Computed values

Formula, Case, Theory, Remark, Result
a-Ga2O3, "Ga atom (bonded to 4 O; 1.57 Å from the defect) at an O vacancy with one H 2.9 Å away (charge -1; as H on metal; the missing O was bonded to 3 Ga; the metals nearest to the vacant site are Ga at 1.3 Å, Ga at 1.6 Å, Ga at 2.6 Å, Ga at 3.5 Å and Ga at 3.5 Å)", HSE06 on r²SCAN geometries, such values missed their lab check; a learned potential made the glass; metals trap two of the electrons, quadrupole coupling C_Q of ⁷¹Ga 23.0 MHz
"amorphous mixed oxide of indium, gallium and zinc in the atomic proportions 3:2:1", "Ga atom (bonded to 5 O; 3.32 Å from the defect) at an O vacancy (charge +2; the missing O was bonded to 1 In, 1 Ga and 1 Zn; nearest metals Ga at 2.1 Å, Zn at 2.1 Å, In at 2.2 Å, Ga at 3.1 Å and Ga at 3.3 Å)", DFT-r2SCAN, such values missed their lab check; a learned potential made the glass, quadrupole coupling C_Q of ⁷¹Ga -23.0 MHz; field-gradient asymmetry η 0.30
Ga-Zn-O in the amorphous phase (Ga:Zn at. ratio 5:1), "Ga atom (bonded to 4 O; 3.11 Å from the defect) at interstitial H (charge -1; as a hydroxyl; nearest metals Ga at 2.3 Å, Zn at 2.4 Å, Ga at 2.6 Å, Ga at 3.1 Å and Zn at 3.2 Å)", DFT-r2SCAN, such values missed their lab check; a learned potential made the glass; metals trap two of the electrons, quadrupole coupling C_Q of ⁷¹Ga 12.6 MHz; field-gradient asymmetry η 0.38
"amorphous mixed oxide of indium, gallium and zinc in the atomic proportions 1:4:1", "Ga atom (bonded to 4 O at 1.81 to 1.89 Å) (the 3rd highest in coupling of 4 such), quenched, defect-free, sample ID 3", LAK on r²SCAN geometries, such values missed their lab check; a learned potential made the glass, quadrupole coupling C_Q of ⁷¹Ga 13.6 MHz